First-principles data

Ca₃AgAu₂PSb₂ (Pm) | WC (remark: doubtful: it includes the strain energy of another functional's geometry) | mixing energy relative to Ca₃Ag₃PSb₂ and Ca₃Au₃PSb₂ in the P-6 structure -0.954 meV/atom
Ca₃Ag₂AuPSb₂ (Pm) | WC (remark: doubtful: it includes the strain energy of another functional's geometry) | mixing energy relative to Ca₃Ag₃PSb₂ and Ca₃Au₃PSb₂ in the P-6 structure -1.221 meV/atom